First-principles data

non-crystalline In-Ga oxide of metal composition In:Ga = 2:1, O atom (of a hydroxyl; neighbours Ga at 1.93 Å (which has 6 O), In at 2.08 Å (5 O); H at 1.011 Å; 1.01 Å from the defect) at an O vacancy holding two H (charge +2; as one H on metal and a hydroxyl; the missing O was bonded to 2 In and 2 Ga; nearest metals Ga at 1.8 Å, Ga at 1.9 Å, In at 2.7 Å, In at 3.2 Å and Ga at 3.5 Å) | LAK on r2SCAN geometries (remark: such values missed their lab check; a learned potential made the glass; includes a lasting rearrangement of the glass) | ¹⁷O quadrupole coupling C_Q (eQV_zz/h) 5.70 MHz | quadrupolar asymmetry parameter η$_{Q}$ 0.38
amorphous multicomponent oxide with In, Ga and Zn cations in a mole ratio of 1:3:2, O atom (bonded to 2 Ga and 1 Zn; 2.77 Å from the defect) at interstitial H (charge +1; as a hydroxyl; nearest metals Ga at 2.4 Å, In at 2.6 Å, Ga at 2.7 Å, Zn at 2.9 Å and Ga at 3.2 Å) | LAK on r2SCAN geometries (remark: such values missed their lab check; a learned potential made the glass; the sign means little, as η is near 1) | ¹⁷O quadrupole coupling C_Q (eQV_zz/h) -4.32 MHz
amorphous In-Ga-Zn oxide (In:Ga:Zn = 5:1:6), O atom (bonded to 3 In and 1 Zn at 2.00 to 2.38 Å), defect-free, quenched sample 5 | r2SCAN with semicore states (remark: such values missed their lab check; a learned potential made the glass) | ¹⁷O quadrupole coupling C_Q (eQV_zz/h) -2.32 MHz
amorphous multicomponent oxide with In, Ga and Zn cations in a mole ratio of 1:4:1, O atom (bonded to 1 In, 1 Ga and 1 Zn; 3.25 Å from the defect) at an O vacancy (charge 0; the missing O was bonded to 1 In, 1 Ga and 2 Zn; nearest metals Zn at 1.7 Å, In at 1.7 Å, Zn at 1.8 Å, Ga at 2.4 Å and Ga at 3.6 Å) | LAK on r2SCAN geometries (remark: such values missed their lab check; a learned potential made the glass) | ¹⁷O quadrupole coupling C_Q (eQV_zz/h) 4.33 MHz